Ge3Sn in P-3m1 (+1.6% biaxial strain in the (0001) plane, other dimensions held) was studied in PBE, where its lowest q = 0 optical phonon frequency ν_opt (minus sign if imaginary) equals 37.79 cm-1.
Within LDA, GaVCGe in P3m1, no. 156 (P = 4.5 GPa) is found to have a mean density of states in a window of roughly ±0.2 eV centred on EF of 0.578 states/eV per atom and a spin polarisation near the Fermi level of 5.85 %.
Sc4Ga3N7 in C2/m, no. 12 was studied in r2SCAN, where its harmonic average of the effective mass of holes over crystal directions equals 0.543 m₀.
RuCuAl2 in Amm2 (-3% biaxial strain in the (001) plane, other dimensions held) was studied in PBE, where its mean density of states in a window of roughly ±0.4 eV centred on EF equals 0.326 states/eV per atom.
Within PBE+D3(BJ), Sr2CuO2Br2 in I4/mmm, no. 139 (+0.75% axial strain in the [001] direction) is found to have a mean density of states in a window of roughly ±0.2 eV centred on EF of 0.127 states/eV per atom and an energy difference ΔE with respect to the unstrained lattice of -0.053 meV per atom.
Within PBEsol, spinel MgLu2S4 ((001)-plane biaxial strain: +1.2%) is found to have a density of 5.172 g cm⁻³, an average distance from each atom to its closest neighbor of 2.525 Å, a shortest Mg nearest-neighbour distance of 2.475 Å, a longest Mg–X distance (X = first-shell neighbor) of 2.475 Å and an out-of-plane strain normal to (001) of -1.621 %.
wurtzite InN in P63mc (-2.4% biaxial strain in the (11-20) plane) was studied in MACE-MPA-0 (machine-learned potential), where its energy difference ΔE with respect to the unstrained lattice equals 10.85 meV per atom and its ⟨σ∥⟩ (tension positive) equals -4.428 GPa.
Within MACE-MPA-0 (machine-learned potential), In2GaAlSb4 in P3m1, no. 156 is found to have a ΔEf of -0.13 eV per atom.